Relaxed structures from a DFT study of Al(CH3)2 adsorbed on Al/Rh-terminated RhAl(110) precovered with 15.8 Rh per nm²

They can include metastable forms and reference structures, such as a clean host or a free molecule. Learned potentials proposed many of the starting structures, and made any amorphous part.

A slab (Al33C2H6Rh48), relaxed in rev-vdW-DF2 with the first 32 atoms held:
89
Lattice="10.3569 0 0 -3.4523 9.7646 0 0 0 25" pbc="T T F"
Rh 0.863 1.221 6
Al 3.452 1.221 6
Rh 6.042 1.221 6
Al 8.631 1.221 6
Al 0 3.662 6
Rh 2.589 3.662 6
Al 5.178 3.662 6
Rh 7.768 3.662 6
Rh -0.863 6.103 6
Al 1.726 6.103 6
Rh 4.315 6.103 6
Al 6.905 6.103 6
Al -1.726 8.544 6
Rh 0.863 8.544 6
Al 3.452 8.544 6
Rh 6.042 8.544 6
Al 0 0 8.114
Rh 2.589 0 8.114
Al 5.178 0 8.114
Rh 7.768 0 8.114
Rh -0.863 2.441 8.114
Al 1.726 2.441 8.114
Rh 4.315 2.441 8.114
Al 6.905 2.441 8.114
Al -1.726 4.882 8.114
Rh 0.863 4.882 8.114
Al 3.452 4.882 8.114
Rh 6.042 4.882 8.114
Rh -2.589 7.324 8.114
Al 0 7.324 8.114
Rh 2.589 7.324 8.114
Al 5.179 7.324 8.114
Rh 0.883 1.21 10.199
Al 3.468 1.225 10.235
Rh 6.045 1.214 10.198
Al 8.646 1.213 10.207
Al -0.013 3.65 10.185
Rh 2.574 3.667 10.197
Al 5.165 3.655 10.224
Rh 7.741 3.667 10.178
Rh -0.871 6.115 10.186
Rh 4.319 6.098 10.212
Rh 0.88 8.541 10.248
Al 3.469 8.528 10.242
Rh 6.064 8.534 10.235
Al 1.733 6.125 10.257
Al 6.904 6.112 10.271
Al -1.704 8.54 10.252
Rh 7.781 0.022 12.238
Rh 9.47 2.455 12.212
Rh 0.728 4.893 12.221
Rh 2.605 0.044 12.279
Rh 4.3 2.448 12.275
Rh 5.972 4.859 12.299
Al 8.514 4.857 12.318
Rh -2.503 7.335 12.33
Rh 2.691 7.32 12.342
Al 0.037 0.019 12.445
Al 6.856 2.436 12.361
Al 1.686 2.468 12.421
Al 3.327 4.828 12.353
Al 5.307 7.345 12.506
Al 0.132 7.356 12.533
Al 1.764 9.763 12.459
Rh 8.031 3.418 14.331
Rh -0.911 5.854 14.312
Rh 4.277 5.875 14.312
Rh 6.582 1.037 14.41
Rh 2.9 3.412 14.41
Rh 3.996 0.932 14.488
Rh 1.405 1.025 14.457
Rh 9.174 0.986 14.466
Rh 0.295 3.477 14.461
Rh 1.683 5.764 14.491
Rh 4.391 8.498 14.528
Rh 6.845 5.898 14.606
Rh 1.786 8.373 14.604
Rh 6.962 8.438 14.6
Rh -0.796 8.473 14.562
Rh 5.44 3.485 14.843
Al 7.152 4.391 16.44
H 3.371 3.369 16.585
C 4.48 3.46 16.698
H 4.812 2.586 17.278
H 4.637 4.391 17.269
C 7.559 4.305 18.349
H 8.62 4.545 18.514
H 7.366 3.295 18.741
H 6.951 5.024 18.918

A slab (Al33C2H6Rh48), relaxed in rev-vdW-DF2 with the first 32 atoms held:
89
Lattice="10.3569 0 0 -3.4523 9.7646 0 0 0 25" pbc="T T F"
Rh 0.863 1.221 6
Al 3.452 1.221 6
Rh 6.042 1.221 6
Al 8.631 1.221 6
Al 0 3.662 6
Rh 2.589 3.662 6
Al 5.178 3.662 6
Rh 7.768 3.662 6
Rh -0.863 6.103 6
Al 1.726 6.103 6
Rh 4.315 6.103 6
Al 6.905 6.103 6
Al -1.726 8.544 6
Rh 0.863 8.544 6
Al 3.452 8.544 6
Rh 6.042 8.544 6
Al 0 0 8.114
Rh 2.589 0 8.114
Al 5.178 0 8.114
Rh 7.768 0 8.114
Rh -0.863 2.441 8.114
Al 1.726 2.441 8.114
Rh 4.315 2.441 8.114
Al 6.905 2.441 8.114
Al -1.726 4.882 8.114
Rh 0.863 4.882 8.114
Al 3.452 4.882 8.114
Rh 6.042 4.882 8.114
Rh -2.589 7.324 8.114
Al 0 7.324 8.114
Rh 2.589 7.324 8.114
Al 5.179 7.324 8.114
Rh 0.87 1.212 10.206
Al 3.466 1.208 10.213
Rh 6.054 1.214 10.21
Al 8.641 1.218 10.229
Al -0.013 3.657 10.213
Rh 2.564 3.66 10.18
Al 5.165 3.65 10.186
Rh 7.746 3.67 10.198
Rh -0.855 6.102 10.21
Rh 4.31 6.111 10.177
Al -1.704 8.531 10.241
Rh 0.893 8.532 10.235
Rh 6.061 8.542 10.24
Al 1.731 6.106 10.265
Al 6.914 6.125 10.261
Al 3.476 8.535 10.257
Rh 4.284 2.46 12.226
Rh 9.458 2.465 12.248
Rh 5.893 4.903 12.223
Rh 2.625 0.001 12.252
Rh 7.792 0.023 12.278
Rh 0.79 4.863 12.291
Al 3.341 4.857 12.32
Rh -2.467 7.324 12.335
Rh 2.693 7.3 12.326
Al 0.054 0.004 12.449
Al 5.239 0.01 12.444
Al 1.698 2.422 12.372
Al 6.868 2.464 12.429
Al 8.504 4.836 12.364
Al 0.165 7.339 12.502
Al 5.324 7.357 12.524
Rh 2.909 3.432 14.322
Rh 4.323 5.842 14.338
Rh 1.492 0.979 14.435
Rh 8.117 3.447 14.435
Rh -0.884 5.915 14.35
Rh 4.104 1.007 14.466
Rh 6.677 1.009 14.474
Rh 9.286 0.991 14.481
Rh 5.531 3.415 14.455
Rh 6.909 5.76 14.48
Rh 0.344 3.33 14.557
Rh 1.888 8.446 14.584
Rh 7.056 8.384 14.596
Rh -0.668 8.486 14.56
Rh 4.5 8.508 14.571
Rh 1.73 5.782 14.735
H 4.077 6.166 16.276
Al 0.076 4.888 16.379
C 2.958 5.988 16.42
H 2.639 6.887 16.973
H 2.912 5.095 17.063
C -0.184 4.926 18.315
H -1.184 4.549 18.574
H -0.091 5.954 18.697
H 0.564 4.297 18.822

A slab (Al33C2H6Rh48), relaxed in rev-vdW-DF2 with the first 32 atoms held:
89
Lattice="10.3569 0 0 -3.4523 9.7646 0 0 0 25" pbc="T T F"
Rh 0.863 1.221 6
Al 3.452 1.221 6
Rh 6.042 1.221 6
Al 8.631 1.221 6
Al 0 3.662 6
Rh 2.589 3.662 6
Al 5.178 3.662 6
Rh 7.768 3.662 6
Rh -0.863 6.103 6
Al 1.726 6.103 6
Rh 4.315 6.103 6
Al 6.905 6.103 6
Al -1.726 8.544 6
Rh 0.863 8.544 6
Al 3.452 8.544 6
Rh 6.042 8.544 6
Al 0 0 8.114
Rh 2.589 0 8.114
Al 5.178 0 8.114
Rh 7.768 0 8.114
Rh -0.863 2.441 8.114
Al 1.726 2.441 8.114
Rh 4.315 2.441 8.114
Al 6.905 2.441 8.114
Al -1.726 4.882 8.114
Rh 0.863 4.882 8.114
Al 3.452 4.882 8.114
Rh 6.042 4.882 8.114
Rh -2.589 7.324 8.114
Al 0 7.324 8.114
Rh 2.589 7.324 8.114
Al 5.179 7.324 8.114
Rh 0.867 1.216 10.211
Al 3.463 1.215 10.216
Rh 6.052 1.216 10.213
Al 8.652 1.223 10.226
Al -0.024 3.646 10.202
Al 5.16 3.643 10.194
Rh 2.564 3.67 10.187
Rh 7.747 3.659 10.203
Rh -0.869 6.106 10.192
Rh 4.308 6.11 10.184
Rh 0.885 8.538 10.236
Al 3.471 8.537 10.24
Rh 6.067 8.545 10.232
Al 1.731 6.123 10.256
Al 6.92 6.127 10.261
Al -1.714 8.534 10.257
Rh 2.603 0.028 12.249
Rh 7.802 0.012 12.244
Rh 4.279 2.451 12.247
Rh 0.728 4.893 12.233
Rh 5.916 4.878 12.213
Rh 9.479 2.451 12.275
Al 3.312 4.841 12.344
Rh 2.698 7.33 12.342
Al 6.881 2.433 12.444
Al 1.693 2.481 12.377
Al 8.487 4.85 12.367
Al 5.313 7.326 12.436
Rh -2.513 7.37 12.377
Al 0.13 7.346 12.483
Al 1.783 9.759 12.454
Al -3.401 9.748 12.588
Rh -0.823 5.847 14.322
Rh 4.367 5.829 14.285
Rh 2.972 3.394 14.403
Rh 5.578 3.401 14.449
Rh 8.176 3.398 14.432
Rh 4.128 0.948 14.479
Rh 6.694 0.932 14.486
Rh 1.561 1.085 14.472
Rh 0.408 3.468 14.485
Rh 6.935 5.672 14.499
Rh 1.777 5.756 14.488
Rh 4.535 8.439 14.487
Rh -0.697 8.478 14.518
Rh 9.252 0.989 14.586
Rh 1.875 8.37 14.629
Rh 7.076 8.21 14.907
Al 0.278 0.304 16.497
H 6.223 6.94 16.907
C 6.761 7.893 17.033
H -2.65 7.697 17.561
H 6.102 8.492 17.694
H 1.129 2.073 18.131
C 0.735 1.053 18.248
H 1.497 0.44 18.753
H -0.152 1.102 18.9

A slab (Al33C2H6Rh48), relaxed in rev-vdW-DF2 with the first 32 atoms held:
89
Lattice="10.3569 0 0 -3.4523 9.7646 0 0 0 25" pbc="T T F"
Rh 0.863 1.221 6
Al 3.452 1.221 6
Rh 6.042 1.221 6
Al 8.631 1.221 6
Al 0 3.662 6
Rh 2.589 3.662 6
Al 5.178 3.662 6
Rh 7.768 3.662 6
Rh -0.863 6.103 6
Al 1.726 6.103 6
Rh 4.315 6.103 6
Al 6.905 6.103 6
Al -1.726 8.544 6
Rh 0.863 8.544 6
Al 3.452 8.544 6
Rh 6.042 8.544 6
Al 0 0 8.114
Rh 2.589 0 8.114
Al 5.178 0 8.114
Rh 7.768 0 8.114
Rh -0.863 2.441 8.114
Al 1.726 2.441 8.114
Rh 4.315 2.441 8.114
Al 6.905 2.441 8.114
Al -1.726 4.882 8.114
Rh 0.863 4.882 8.114
Al 3.452 4.882 8.114
Rh 6.042 4.882 8.114
Rh -2.589 7.324 8.114
Al 0 7.324 8.114
Rh 2.589 7.324 8.114
Al 5.179 7.324 8.114
Rh 0.862 1.208 10.195
Al 3.463 1.218 10.23
Rh 6.042 1.217 10.202
Al 8.634 1.215 10.209
Al -0.01 3.659 10.201
Rh 2.573 3.665 10.185
Al 5.172 3.667 10.229
Rh 7.747 3.661 10.175
Rh -0.854 6.109 10.193
Rh 4.326 6.108 10.212
Rh 0.879 8.538 10.243
Al 3.462 8.532 10.25
Rh 6.061 8.541 10.229
Al 1.74 6.121 10.266
Al 6.911 6.109 10.27
Al -1.71 8.529 10.252
Rh 7.773 0.03 12.247
Rh 9.436 2.469 12.232
Rh 2.593 0.011 12.263
Al 1.638 2.415 12.339
Rh 4.28 2.473 12.26
Rh 0.789 4.878 12.263
Rh 5.987 4.869 12.313
Al 8.55 4.862 12.288
Rh -2.492 7.312 12.328
Rh 2.69 7.311 12.346
Al 6.834 2.437 12.396
Al 3.366 4.846 12.351
Al 5.328 7.368 12.449
Al 0.019 0.009 12.457
Al 5.2 0.005 12.456
Al 0.138 7.348 12.527
Rh 2.783 3.381 14.339
Rh 7.984 3.514 14.317
Rh -0.944 5.884 14.304
Rh 4.32 5.955 14.307
Rh 1.414 1.008 14.431
Rh 6.588 1 14.436
Rh 4.024 0.993 14.498
Rh 9.191 1.042 14.475
Rh 0.23 3.419 14.484
Rh 4.444 8.513 14.529
Rh 5.402 3.402 14.61
Rh 1.652 5.791 14.623
Rh 1.816 8.402 14.601
Rh 6.985 8.391 14.58
Rh -0.755 8.499 14.566
Rh 6.836 5.779 14.913
Al 3.437 4.766 16.241
C 6.992 5.665 16.935
H 8.054 5.812 17.19
H 6.648 4.687 17.303
H 6.381 6.48 17.355
C 3.558 4.665 18.193
H 4.321 3.936 18.5
H 2.589 4.357 18.613
H 3.823 5.649 18.609

A slab (Al33C2H6Rh48), relaxed in rev-vdW-DF2 with the first 32 atoms held:
89
Lattice="10.3569 0 0 -3.4523 9.7646 0 0 0 25" pbc="T T F"
Rh 0.863 1.221 6
Al 3.452 1.221 6
Rh 6.042 1.221 6
Al 8.631 1.221 6
Al 0 3.662 6
Rh 2.589 3.662 6
Al 5.178 3.662 6
Rh 7.768 3.662 6
Rh -0.863 6.103 6
Al 1.726 6.103 6
Rh 4.315 6.103 6
Al 6.905 6.103 6
Al -1.726 8.544 6
Rh 0.863 8.544 6
Al 3.452 8.544 6
Rh 6.042 8.544 6
Al 0 0 8.114
Rh 2.589 0 8.114
Al 5.178 0 8.114
Rh 7.768 0 8.114
Rh -0.863 2.441 8.114
Al 1.726 2.441 8.114
Rh 4.315 2.441 8.114
Al 6.905 2.441 8.114
Al -1.726 4.882 8.114
Rh 0.863 4.882 8.114
Al 3.452 4.882 8.114
Rh 6.042 4.882 8.114
Rh -2.589 7.324 8.114
Al 0 7.324 8.114
Rh 2.589 7.324 8.114
Al 5.179 7.324 8.114
Rh 0.874 1.214 10.209
Al 3.469 1.218 10.223
Rh 6.055 1.212 10.225
Al 8.639 1.195 10.225
Al -0.018 3.644 10.191
Rh 2.567 3.66 10.191
Al 5.162 3.658 10.202
Rh 7.743 3.657 10.187
Rh -0.868 6.111 10.181
Al 1.745 6.122 10.246
Rh 4.311 6.108 10.174
Rh 0.897 8.54 10.241
Rh 6.067 8.531 10.248
Al 6.903 6.124 10.26
Al -1.701 8.534 10.252
Al 3.494 8.536 10.264
Rh 9.443 2.446 12.233
Rh 0.746 4.899 12.209
Rh 5.887 4.932 12.23
Rh 2.633 0.018 12.26
Rh 4.288 2.474 12.256
Al 8.5 4.832 12.305
Rh -2.481 7.309 12.343
Rh 2.757 7.29 12.327
Rh 4.395 9.741 12.341
Al 0.086 0 12.424
Al 5.275 0.004 12.443
Al 1.693 2.452 12.412
Al 6.86 2.473 12.414
Al 3.326 4.84 12.371
Al 0.177 7.357 12.479
Al 5.359 7.381 12.75
Rh -0.835 5.837 14.268
Rh 0.389 3.406 14.436
Rh 2.962 3.4 14.408
Rh 8.156 3.419 14.38
Rh 1.535 0.983 14.47
Rh 4.119 0.955 14.46
Rh 9.327 0.984 14.458
Rh 6.675 1.065 14.481
Rh 5.576 3.422 14.481
Rh 1.707 5.75 14.487
Rh 4.31 5.793 14.507
Rh -0.636 8.454 14.537
Rh 6.998 5.709 14.559
Rh 1.921 8.396 14.567
Rh 7.131 8.454 14.67
Rh 4.475 8.614 14.878
Al 5.671 6.942 16.116
H 3.973 4.478 16.738
C 4.084 5.572 16.741
H 3.157 6.066 17.061
C 4.666 8.642 17.071
H 5.038 9.662 17.22
H 3.617 8.534 17.382
H 4.815 5.707 17.587
H 5.251 8.053 17.833
